Computed values

Task: estimate the r2SCAN+rVV10 result for tetragonal Ga2Se2Te (I41md) (remark: doubtful: it includes the strain energy of another functional's geometry).
Answer: E_form -0.59 eV atom⁻¹

Task: estimate the PBEsol result for Mg2RuCu (P4/mmm).
Answer: E_form 0.04 eV atom⁻¹

Q: What does r2SCAN give for rhombohedral CsO2Tm (R-3m)?
A: The E_form is -2.72 eV atom⁻¹.

Task: estimate the HSE06 result for Rh2Ag (P-3m1).
Answer: E_form 0.17 eV atom⁻¹